DFT results

Zn and Si co-doped wurtzite AlN (8.33% and 8.33% of cation sites, respectively), (0001) film at +3% biaxial strain, one quasi-random Al40Zn4Si4N48 cell, single domain / PBEsol (remark: the same calculation in r2SCAN+rVV10 missed its lab check) / piezoelectric charge constant d33,f of a clamped film, perpendicular to the film plane: 8.10 pm/V
Ca-substituted polar orthorhombic HfO2 with Ca on 3.12% of cation sites and 1.56% of the O sites vacant to compensate it, (001) film at 0% biaxial strain, one quasi-random Hf31CaO63 cell, single domain, axis 1 the long one and 3 along the polarization as counted from fluorite / r2SCAN+rVV10 (remark: not checked against measurements) / piezoelectric charge constant d33,f of a clamped film, perpendicular to the film plane: -3.26 pm/V
wurtzite GaN with In on 8.33% of the cation sites, (0001) film at 0% biaxial strain, one quasi-random Ga44In4N48 cell, single domain / PBEsol (remark: the same calculation in r2SCAN+rVV10 missed its lab check) / piezoelectric charge constant d33,f of a clamped film, perpendicular to the film plane: 2.19 pm/V
wurtzite GaN with B on 16.7% of the cation sites, (0001) film at +3% biaxial strain, one quasi-random Ga40B8N48 cell, single domain / LDA (remark: the same calculation in r2SCAN+rVV10 missed its lab check) / piezoelectric charge constant d33,f of a clamped film, perpendicular to the film plane: 2.96 pm/V
ZrO2 (polar orthorhombic, No. 29) doped with Al on 12.5% of cation sites and F on 6.25% of anion sites, stress-free, one quasi-random Zr28Al4O60F4 cell, single domain, axis 1 the long one and 3 along the polarization as counted from fluorite / r2SCAN+rVV10 (remark: not checked against measurements; the polar phase is strongly distorted; a more distorted form of the stress-free polar phase is lower) / d33,f piezo coefficient of a clamped thin film (c-axis direction): -6.86 pm/V
wz-Al0.67Sc0.33N with a cation-site B concentration of 8.33%, (0001) film at +2% biaxial strain, one quasi-random Al28Sc16B4N48 cell, single domain / PBEsol (remark: the same calculation in r2SCAN+rVV10 missed its lab check) / piezoelectric charge constant d33,f of a clamped film, perpendicular to the film plane: 24.47 pm/V
Be-substituted polar orthorhombic ZrO2 with Be on 3.12% of cation sites and 1.56% of the O sites vacant to compensate it, (111) film at 0% biaxial strain, one quasi-random Zr31BeO63 cell, single domain, axis 1 the long one and 3 along the polarization as counted from fluorite / PBEsol (remark: not checked against measurements; functionals disagree widely) / piezoelectric charge constant d33,f of a clamped film, perpendicular to the film plane: -0.65 pm/V
La-substituted polar orthorhombic Hf0.5Zr0.5O2 with La on 6.25% of cation sites and 1.56% of the O sites vacant to compensate it, (001) film at +1% biaxial strain, one quasi-random Hf15Zr15La2O63 cell, single domain, axis 1 the long one and 3 along the polarization as counted from fluorite / LDA (remark: not checked against measurements) / piezoelectric charge constant d33,f of a clamped film, perpendicular to the film plane: -5.55 pm/V
Ga-substituted polar orthorhombic Hf0.5Zr0.5O2 with Ga on 12.5% of cation sites and 3.12% of the O sites vacant to compensate it, (001) film at 0% biaxial strain, one quasi-random Hf14Zr14Ga4O62 cell, single domain, axis 1 the long one and 3 along the polarization as counted from fluorite / PBEsol (remark: not checked against measurements) / piezoelectric charge constant d33,f of a clamped film, perpendicular to the film plane: -3.56 pm/V
polar orthorhombic (Pca21) ZrO2, (001) film at +3% biaxial strain, single domain, axis 1 the long one and 3 along the polarization as counted from fluorite / PBEsol (remark: not checked against measurements) / piezoelectric charge constant d33,f of a clamped film, perpendicular to the film plane: -7.90 pm/V
polar orthorhombic (Pca21) HfO2 with Ba on 3.12% of the cation sites and compensating vacancies on 1.56% of the O sites, (111) film at +2% biaxial strain, one quasi-random Hf31BaO63 cell, single domain, axis 1 the long one and 3 along the polarization as counted from fluorite / r2SCAN (remark: not checked against measurements) / piezoelectric charge constant d33,f of a clamped film, perpendicular to the film plane: -2.40 pm/V
wz-GaN with a cation-site Sc concentration of 33.3%, (0001) film at +3% biaxial strain, one quasi-random Ga32Sc16N48 cell, single domain / r2SCAN (remark: the same calculation in r2SCAN+rVV10 missed its lab check) / piezoelectric charge constant d33,f of a clamped film, perpendicular to the film plane: 15.41 pm/V
Zn and Si co-doped wurtzite GaN (8.33% and 8.33% of cation sites, respectively), (0001) film at -2% biaxial strain, one quasi-random Ga40Zn4Si4N48 cell, single domain / LDA (remark: the same calculation in r2SCAN+rVV10 missed its lab check) / piezoelectric charge constant d33,f of a clamped film, perpendicular to the film plane: 1.27 pm/V
Ba-substituted polar orthorhombic Hf0.5Zr0.5O2 with Ba on 3.12% of cation sites and 1.56% of the O sites vacant to compensate it, (111) film at +3% biaxial strain, one quasi-random Zr16Hf15BaO63 cell, single domain, axis 1 the long one and 3 along the polarization as counted from fluorite / LDA (remark: not checked against measurements; functionals disagree widely) / piezoelectric charge constant d33,f of a clamped film, perpendicular to the film plane: 0.38 pm/V
Ca-substituted polar orthorhombic ZrO2 with Ca on 3.12% of cation sites and 1.56% of the O sites vacant to compensate it, (001) film at -1% biaxial strain, one quasi-random Zr31CaO63 cell, single domain, axis 1 the long one and 3 along the polarization as counted from fluorite / LDA (remark: not checked against measurements) / piezoelectric charge constant d33,f of a clamped film, perpendicular to the film plane: -3.49 pm/V
Be-substituted polar orthorhombic HfO2 with Be on 3.12% of cation sites and 1.56% of the O sites vacant to compensate it, (001) film at 0% biaxial strain, one quasi-random Hf31BeO63 cell, single domain, axis 1 the long one and 3 along the polarization as counted from fluorite / LDA (remark: not checked against measurements) / piezoelectric charge constant d33,f of a clamped film, perpendicular to the film plane: -4.83 pm/V
Ca-substituted polar orthorhombic Hf0.5Zr0.5O2 with Ca on 3.12% of cation sites and 1.56% of the O sites vacant to compensate it, (001) film at 0% biaxial strain, one quasi-random Zr16Hf15CaO63 cell, single domain, axis 1 the long one and 3 along the polarization as counted from fluorite / r2SCAN+rVV10 (remark: not checked against measurements) / piezoelectric charge constant d33,f of a clamped film, perpendicular to the film plane: -3.59 pm/V
wurtzite AlN with Y on 8.33% of the cation sites, (0001) film at +1% biaxial strain, one quasi-random Al44Y4N48 cell, single domain / r2SCAN (remark: the same calculation in r2SCAN+rVV10 missed its lab check) / piezoelectric charge constant d33,f of a clamped film, perpendicular to the film plane: 6.03 pm/V
wz-Zn0.67Mg0.33O with Sn and compensating vacancies on 2.08% and 2.08% of the cation lattice sites, respectively, stress-free, one quasi-random Zn30Mg16SnO48 cell, single domain / HSE06 (remark: the same calculation in r2SCAN+rVV10 missed its lab check; linear only in small strains; functionals disagree widely) / d33,f piezo coefficient of a clamped thin film (c-axis direction): 11.20 pm/V
polar orthorhombic (Pca21) Hf0.5Zr0.5O2 with Si on 6.25% of the cation sites, (111) film at -1% biaxial strain, one quasi-random Hf15Zr15Si2O64 cell, single domain, axis 1 the long one and 3 along the polarization as counted from fluorite / LDA (remark: not checked against measurements) / piezoelectric charge constant d33,f of a clamped film, perpendicular to the film plane: -2.81 pm/V
Hf0.5Zr0.5O2:(Ga,Ta) in the polar Pca2₁ phase, on 12.5% and 12.5% of cation sites respectively, stress-free, one quasi-random Hf12Zr12Ga4Ta4O64 cell, single domain, axis 1 the long one and 3 along the polarization as counted from fluorite / LDA (remark: not checked against measurements; functionals disagree widely) / d33,f piezo coefficient of a clamped thin film (c-axis direction): -4.89 pm/V
polar o-ZrO2 with 18.8% of the cations replaced by Ti, stress-free, one quasi-random Zr26Ti6O64 cell, single domain, axis 1 the long one and 3 along the polarization as counted from fluorite / HSE06 (remark: not checked against measurements; functionals disagree widely) / d33,f piezo coefficient of a clamped thin film (c-axis direction): -6.36 pm/V
wurtzite GaN with Ca on 16.7% of the cation sites and Ti on 16.7% of the cation sites, (0001) film at -2% biaxial strain, one quasi-random Ga32Ca8Ti8N48 cell, single domain / r2SCAN+rVV10 (remark: this method missed its lab check) / piezoelectric charge constant d33,f of a clamped film, perpendicular to the film plane: 2.76 pm/V
wz-GaN with a cation-site Sc concentration of 8.33%, (0001) film at +1% biaxial strain, one quasi-random Ga44Sc4N48 cell, single domain / LDA (remark: the same calculation in r2SCAN+rVV10 missed its lab check) / piezoelectric charge constant d33,f of a clamped film, perpendicular to the film plane: 3.57 pm/V